DFT results

## Nb3Ru (space group Cmcm, #63), (001) face, d_slab = 4.5 Å
GGA-PBEsol results
surface energy σ: 2.59 J m⁻²

## CoPt2 (space group I41/amd, #141), (110) face, d_slab = 6.7 Å
PET-OMat-S (machine-learned potential) results
surface energy σ: 2.17 J m⁻²

## ScAuZnIn (space group F-43m, #216), (110) face, d_slab = 9.4 Å
optB88-vdW results
remark: doubtful: it includes the strain energy of another functional's geometry
surface energy σ: 0.97 J m⁻²

## Mg6MnGa2 (space group P-62m, #189), (10-10) face, d_slab = 20.8 Å
HSE06 results
remark: not the ground state; doubtful: it includes the strain energy of another functional's geometry
surface energy σ: 0.69 J m⁻²

## ScIn2AlN4 (space group I-4, #82), (100) face, d_slab = 9.6 Å
r²SCAN+D3(BJ) results
surface energy σ: 3.20 J m⁻²

## HfPd4Zn5 (space group P4/mmm, #123), (101) face, d_slab = 9.1 Å
GGA-PBEsol results
surface energy σ: 1.80 J m⁻²

## CrP4 (space group C2/c), (001) surface, 5.3 Å film
PET-OMat-S (machine-learned potential) results
surface energy σ: 0.78 J m⁻²

## Mn2Fe5Co (space group R3m), (11-20) surface, 6.0 Å film
GGA-PBEsol results
remark: doubtful
surface energy σ: 3.27 J m⁻²

## NiTaO4 (space group I41md, #109), (110) face, d_slab = 7.0 Å
r²SCAN+rVV10 results
remark: doubtful: it includes the strain energy of another functional's geometry
surface energy σ: 1.32 J m⁻²

## AcCuTeO6 (space group P312, #149), (11-20) face, d_slab = 5.2 Å
GGA-PBEsol results
surface energy σ: 0.86 J m⁻²

## ordered SnS0.2Se0.8 (space group I4/mmm, #139), (100) face, d_slab = 8.4 Å
PET-MAD-S 1.6 (machine-learned potential) results
surface energy σ: 0.15 J m⁻²

## BaPd2Al5 (space group Immm), (100) surface, 10.4 Å film
r²SCAN+rVV10 results
surface energy σ: 1.33 J m⁻²

## TiAgZnIn (space group P4mm), (110) surface, 4.2 Å film
GGA-PBEsol results
surface energy σ: 1.23 J m⁻²

## PtIn5 (space group I4/mcm, #140), (110) face, d_slab = 7.0 Å
HSE06 results
remark: doubtful: it includes the strain energy of another functional's geometry
surface energy σ: 0.56 J m⁻²

## Pd2AgSn4 (space group R-3m, #166), (10-11) face, d_slab = 7.5 Å
MACE-MPA-0 (machine-learned potential) results
surface energy σ: 0.56 J m⁻²

## SrAu2Al2 (space group I4/mmm, #139), (100) face, d_slab = 4.3 Å
rev-vdW-DF2 results
remark: doubtful: it includes the strain energy of another functional's geometry
surface energy σ: 1.18 J m⁻²